First-principles data

VOS [Cmmm] by GGA-PBE → net magnetic moment 0.32 μB per atom